COOH on Mo(110) in the presence of preadsorbed acac (2.3 ligands/nm²), 1.75 nm² cell, acac: acetylacetonate / RPBE//rev-vdW-DF2 (remark: the same calculation in rev-vdW-DF2 missed its lab check on clean surfaces; the layer has a lower arrangement that the search missed; the clean surface's cell may differ in width) / coverage-induced change in adsorption energy from the clean surface (positive if weaker) 0.60 eV
Ir(CH2CHCH) adsorbate on the Si-terminated (011) surface of IrSi (axis setting b < a < c) precovered with 15.3 Si atoms per nm², slab area 1.57 × 10⁻¹⁴ cm² per cell / r²SCAN+rVV10//rev-vdW-DF2 (remark: the same calculation in rev-vdW-DF2 missed its lab check on clean surfaces; the surface itself rearranges; the layer is metastable; it binds differently on the clean surface) / coverage-induced change in adsorption energy from the clean surface (positive if weaker) -1.83 eV
SiHCl3 adsorbed on Co/Si-terminated CoSi(100) precovered with 1.9 (Cp) per nm², 1.56 nm² cell / rev-vdW-DF2 (remark: this method missed its lab check on clean surfaces; a pose with a barely broken bond is lower; an adsorbed state may be short-lived; it may split as it lands; the clean surface's cell may differ in width; it binds differently on the clean surface) / coverage-induced change in adsorption energy from the clean surface (positive if weaker) 0.50 eV
SiH3Cl adsorbed on the Si-terminated TaSi2(10-12) surface precovered with 11.8 Si atoms/nm², slab area 1.53 × 10⁻¹⁴ cm² per cell / RPBE//rev-vdW-DF2 (remark: the same calculation in rev-vdW-DF2 missed its lab check on clean surfaces; it may split as it lands; it binds differently on the clean surface) / coverage-induced change in adsorption energy from the clean surface (positive if weaker) 0.45 eV
IrCl3 adsorbed on Ir(111) with an Cl precoverage of 7.8 nm⁻², slab area 1.03 × 10⁻¹⁴ cm² per cell / r²SCAN+rVV10//rev-vdW-DF2 (remark: the same calculation in rev-vdW-DF2 missed its lab check on clean surfaces; the layer rearranges into a higher form than its reference, and a lower one may exist; an adsorbed state may be short-lived; it may split as it lands; the search may have missed a lower arrangement of the layer) / coverage-induced change in adsorption energy from the clean surface (positive if weaker) 2.67 eV
Ni(iPr-amd)2 adsorbed on Ni/Si-terminated NiSi(111) precovered with 2.6 H per nm², 1.54 nm² cell, iPr-amd: N,N'-diisopropylacetamidinate / RPBE//rev-vdW-DF2 (remark: the same calculation in rev-vdW-DF2 missed its lab check on clean surfaces; the layer rearranges into a higher form than its reference, and a lower one may exist; it binds differently on the clean surface) / coverage-induced change in adsorption energy from the clean surface (positive if weaker) 0.09 eV
RhCl3 adsorbed on Rh(111) with an H precoverage of 11.9 nm⁻², slab area 1.01 × 10⁻¹⁴ cm² per cell / rev-vdW-DF2 (remark: this method missed its lab check on clean surfaces; an adsorbed state may be short-lived; it may split as it lands) / coverage-induced change in adsorption energy from the clean surface (positive if weaker) 1.14 eV
AlH(CH3)2/NiAl(110) (Al/Ni termination, acac precoverage 2.4 × 10¹⁴ cm⁻²), 1.64 nm² cell, acac: acetylacetonate / r²SCAN+rVV10//rev-vdW-DF2 (remark: the same calculation in rev-vdW-DF2 missed its lab check on clean surfaces; an adsorbed state may be short-lived; the clean surface's cell may differ in width) / coverage-induced change in adsorption energy from the clean surface (positive if weaker) 0.20 eV
NiCp(NO) adsorbed on Si-terminated NiSi2(111) precovered with 7.8 Cl per nm², slab area 1.15 × 10⁻¹⁴ cm² per cell / RPBE//rev-vdW-DF2 (remark: the same calculation in rev-vdW-DF2 missed its lab check on clean surfaces; an adsorbed state may be short-lived; it binds differently on the clean surface) / coverage-induced change in adsorption energy from the clean surface (positive if weaker) 0.32 eV
SiH2CH3 on the Si-terminated (112) surface of tetragonal MoSi2 bearing 2.4 (CH3)3CN species per nm², slab area 1.65 × 10⁻¹⁴ cm² per cell / RPBE//rev-vdW-DF2 (remark: the same calculation in rev-vdW-DF2 missed its lab check on clean surfaces; the clean surface's cell may differ in width) / coverage-induced change in adsorption energy from the clean surface (positive if weaker) 1.08 eV
AlI3 on Al-terminated Al3Ta(110) with a preadsorbed CH3O density of 8.6 × 10¹⁴ cm⁻², slab area 1.4 × 10⁻¹⁴ cm² per cell / RPBE//rev-vdW-DF2 (remark: the same calculation in rev-vdW-DF2 missed its lab check on clean surfaces; an adsorbed state may be short-lived; the layer has a lower arrangement that the search missed; it binds differently on the clean surface) / coverage-induced change in adsorption energy from the clean surface (positive if weaker) 1.76 eV
SiH2I2* on CsCl-structured RuSi(110), Ru/Si-terminated, precovered with 5.1 I nm⁻², slab area 0.97 × 10⁻¹⁴ cm² per cell / r²SCAN+rVV10//rev-vdW-DF2 (remark: the same calculation in rev-vdW-DF2 missed its lab check on clean surfaces; it may split as it lands; it binds differently on the clean surface) / coverage-induced change in adsorption energy from the clean surface (positive if weaker) 1.50 eV